{"compound": "C on Ga's site with added H near the interface of Si3N4 on the polar faces of GaN", "system": "interface 1 (Si₃N₄ on Ga-polar GaN(0001)), 0.5 Å into the GaN", "method": "DFT-HSE06", "remark": "one site in one model; a metastable level; includes a wider rearrangement of the stack; this method missed its lab check", "(+2/+1) charge transition level above the VBM of GaN [eV]": 2.38, "(+1/0) charge transition level above the VBM of GaN [eV]": 2.18}